## CuInSSe in Pmm2
PBEsol results
volume: 22.4 Å³/atom

## Co2NiAl in I4/mmm
rSCAN results
remark: doubtful: it includes the strain energy of another functional's geometry
formation energy: -0.22 eV/atom

## ReMn5Pt2 in Amm2, ε_[001] = -0.8%, uniaxial
PBEsol results
lattice constant a: 4.080 Å
lattice constant b: 5.285 Å
lattice constant c: 8.926 Å
density: 14.68 g/cm³
mean distance to the nearest neighbour: 2.425 Å
shortest distance from Pt to its first shell of neighbours: 2.520 Å

## Sn5Ge3O8 in Imm2, +0.75% biaxial strain parallel to (001)
rVV10 results
volume: 17.5 Å³/atom

## Pt2GeSi in Pmc21
PBEsol results
formation energy: -0.61 eV/atom

## CdSnO2 in P4/nmm
GLLB-SC results
hole mass (harmonic mean over directions): 0.875 m_e

## Mo, under 1.5 GPa pressure
LAK results
theoretical band gap: 0.00 eV
measured: Mo (Im-3m) at ambient pressure: band gap 0 eV (a metal, no gap)

## TiW3C2 in P63/mmc
SevenNet-0 (machine-learned potential) results
shear modulus (Hill average): 23.92 GPa
Young's modulus (Hill average): 68.60 GPa
elastic constant C11: 210.4 GPa
elastic constant C12: 171.3 GPa
elastic constant C13: 143.3 GPa
elastic constant C33: 220.5 GPa